Q: What does transition-state theory on r²SCAN+rVV10 give for the etch step (*Ge)2(*SiH)Ge• + C2F6(g) → (*Ge)2(*SiH)GeF + CF3(CF2)(g) (the dangling bond taking F from C2F6) on H-terminated Si$_{0.5}$Ge$_{0.5}$(100)-(2×1) with one H per dimer atom (periodic slab with a lateral area of 1.22 nm²) (remark: this method missed its lab check on barriers; one random arrangement of the alloy; semilocal DFT tends to lower or remove radicals' barriers)?
A: The log₁₀[r(1 Torr, 25 °C)/s⁻¹] for reaction from the gas phase (r per free site) is -15.6, the log₁₀[r(1 Torr, 250 °C)/s⁻¹] for reaction from the gas phase (r per free site) is -7.8, the log₁₀[r(1 Torr, 600 °C)/s⁻¹] for reaction from the gas phase (r per free site) is -3.4, the common logarithm of the rate coefficient in s⁻¹ for crossing the barrier from the adsorbed state at 25 °C is -8.0, the common logarithm of the rate coefficient in s⁻¹ for crossing the barrier from the adsorbed state at 250 °C is 1.1 and the common logarithm of the rate coefficient in s⁻¹ for crossing the barrier from the adsorbed state at 600 °C is 6.0.

Q: What does transition-state theory on r²SCAN+rVV10 give for the etch step (*Ge)GeHCl2 + HCl(g) → *GeH + GeHCl3(g) (HCl breaking the last Ge-Ge back bond) on Ge(111), with one H on each top Ge atom (1.25 nm² cell) (remark: this method missed its lab check on barriers; a lower path may exist)?
A: The log₁₀[r(1 Torr, 25 °C)/s⁻¹] for reaction from the gas phase (r per free site) is -24.3, the log₁₀[r(1 Torr, 250 °C)/s⁻¹] for reaction from the gas phase (r per free site) is -12.6, the log₁₀[r(1 Torr, 600 °C)/s⁻¹] for reaction from the gas phase (r per free site) is -6.3, the common logarithm of the rate coefficient in s⁻¹ for crossing the barrier from the adsorbed state at 25 °C is -19.6 and the common logarithm of the rate coefficient in s⁻¹ for crossing the barrier from the adsorbed state at 250 °C is -6.5.

Task: estimate the transition-state theory on HSE06-D3(BJ)//r²SCAN+rVV10 with a ωB97M-V cluster correction result for the reaction Zn-O-H* + InMe3 → Zn-O-InMe2* + CH4 (next cycle's ligand exchange; following O-H* + ZnMe2 → O-ZnMe* + CH4 and then O-ZnMe* + H2O → O-Zn(OH)* + CH4; the grafted Zn is bonded to one O and one OH of the surface) on α-cristobalite SiO$_2$(101) with a single-silanol density of 4.9 nm⁻² (periodic cell with a 1.63 nm² cross section) (remark: r2SCAN+rVV10 missed its lab check on barriers; a lower path may exist).
Answer: log10 of the pseudo-first-order rate constant (s⁻¹) for reaction of a free site with the gas at 1 Torr and 100 °C 0.5, log10 of the pseudo-first-order rate constant (s⁻¹) for reaction of a free site with the gas at 1 Torr and 200 °C 0.6, log10 of the pseudo-first-order rate constant (s⁻¹) for reaction of a free site with the gas at 1 Torr and 300 °C 0.6 and log10 of the pseudo-first-order rate constant (s⁻¹) for reaction of a free site with the gas at 1 Torr and 400 °C 0.7

Q: What does transition-state theory on HSE06-D3(BJ)//r²SCAN+rVV10 with a ωB97M-V cluster correction give for the reaction N-SiH2(SiH3)* + NH3 → N-SiH2(NH2)* + SiH4 (co-reactant's ligand exchange; following N-H* + Si3H8 → N-SiH2(SiH3)* + SiH4; the grafted Si is bonded to one NH of the surface) on β-Si$_3$N$_4$(0001) terminated with 6.0 NH$_2$ and 6.0 NH groups per nm² (periodic cell with a 1.50 nm² cross section) (remark: r2SCAN+rVV10 missed its lab check on barriers)?
A: The log10 of the pseudo-first-order rate constant (s⁻¹) for reaction of a free site with the gas at 1 Torr and 100 °C is -11.2, the log10 of the pseudo-first-order rate constant (s⁻¹) for reaction of a free site with the gas at 1 Torr and 200 °C is -8.7, the log10 of the pseudo-first-order rate constant (s⁻¹) for reaction of a free site with the gas at 1 Torr and 300 °C is -7.0, the log10 of the pseudo-first-order rate constant (s⁻¹) for reaction of a free site with the gas at 1 Torr and 400 °C is -5.8, the common logarithm of the rate coefficient in s⁻¹ for reaction from the adsorbed state at T = 100 °C is -4.5 and the common logarithm of the rate coefficient in s⁻¹ for reaction from the adsorbed state at T = 200 °C is -1.1.

Q: What does transition-state theory on HSE06-D3(BJ)//r²SCAN+rVV10 with a ωB97M-V cluster correction give for the etch step (*Si)(*SiH)2SiI + HI(g) → (*SiH)2SiI2 + *SiH (HI breaking the Si-Si back bond) on Si(110), with one H on each top Si atom (1.25 nm² cell) (remark: r2SCAN+rVV10 missed its lab check on barriers)?
A: The log₁₀[r(1 Torr, 25 °C)/s⁻¹] for reaction from the gas phase (r per free site) is -41.1, the log₁₀[r(1 Torr, 250 °C)/s⁻¹] for reaction from the gas phase (r per free site) is -22.1, the log₁₀[r(1 Torr, 600 °C)/s⁻¹] for reaction from the gas phase (r per free site) is -11.8, the common logarithm of the rate coefficient in s⁻¹ for crossing the barrier from the adsorbed state at 25 °C is -34.8 and the common logarithm of the rate coefficient in s⁻¹ for crossing the barrier from the adsorbed state at 250 °C is -14.5.

Task: estimate the transition-state theory on HSE06-D3(BJ)//r²SCAN+rVV10 with a CCSD(T) cluster correction result for the etch step (*C)3Si• + CH3Cl(g) → (*C)3SiCl + CH3(g) (the dangling bond taking Cl from CH3Cl) on (0001)-oriented 4H-SiC in which every outermost silicon atom carries one hydrogen atom (periodic slab with a lateral area of 0.98 nm²) (remark: this method missed its lab check on barriers; on the hexagonally stacked one of this polytype's two terraces; semilocal DFT tends to lower or remove radicals' barriers).
Answer: log₁₀[r(1 Torr, 25 °C)/s⁻¹] for reaction from the gas phase (r per free site) 2.0, log₁₀[r(1 Torr, 250 °C)/s⁻¹] for reaction from the gas phase (r per free site) 2.6, log₁₀[r(1 Torr, 600 °C)/s⁻¹] for reaction from the gas phase (r per free site) 3.1, common logarithm of the rate coefficient in s⁻¹ for crossing the barrier from the adsorbed state at 25 °C 8.0 and common logarithm of the rate coefficient in s⁻¹ for crossing the barrier from the adsorbed state at 250 °C 9.7

Q: What does transition-state theory on rev-vdW-DF2//r²SCAN+rVV10 give for the reaction O-Zr(C5H5)(NMe2)2* + H2O → O-Zr(C5H5)(NMe2)(OH)* + HNMe2 (co-reactant's ligand exchange; following O-H* + ZrCp(NMe2)3 → O-Zr(C5H5)(NMe2)2* + HNMe2; the grafted Zr is bonded to one O and one OH of the surface) on non-crystalline HfO$_2$ bearing 6.7 surface OH groups per nm² (periodic cell with a 1.19 nm² cross section) (remark: r2SCAN+rVV10 missed its lab check on barriers; one patch of a glass that a learned potential made)?
A: The log10 of the pseudo-first-order rate constant (s⁻¹) for reaction of a free site with the gas at 1 Torr and 100 °C is 4.5, the log10 of the pseudo-first-order rate constant (s⁻¹) for reaction of a free site with the gas at 1 Torr and 200 °C is 3.9, the log10 of the pseudo-first-order rate constant (s⁻¹) for reaction of a free site with the gas at 1 Torr and 300 °C is 3.5, the log10 of the pseudo-first-order rate constant (s⁻¹) for reaction of a free site with the gas at 1 Torr and 400 °C is 3.2, the common logarithm of the rate coefficient in s⁻¹ for reaction from the adsorbed state at T = 100 °C is 5.4 and the common logarithm of the rate coefficient in s⁻¹ for reaction from the adsorbed state at T = 200 °C is 6.7.

Task: estimate the transition-state theory on r²SCAN+rVV10 result for the reaction PH3(g) → PH2* + H* (dissociative adsorption; PH2 goes to the Al atom and H to the As atom) at two bonded surface atoms (bare Al and bare As) on clean (110) face of GaAs (1.35 nm² slab cell) (remark: this method missed its lab check on barriers).
Answer: log10 of the gas-surface reaction rate in s⁻¹ per free site at a reactant gas pressure of 1 Torr and 400 °C -0.3, log10 of the gas-surface reaction rate in s⁻¹ per free site at a reactant gas pressure of 1 Torr and 550 °C 0.3, log10 of the gas-surface reaction rate in s⁻¹ per free site at a reactant gas pressure of 1 Torr and 700 °C 0.7, log10 of the rate coefficient in s⁻¹ for crossing the barrier out of the adsorbed state at 400 °C 3.0, log10 of the rate coefficient in s⁻¹ for crossing the barrier out of the adsorbed state at 550 °C 4.8 and log10 of the rate coefficient in s⁻¹ for crossing the barrier out of the adsorbed state at 700 °C 6.0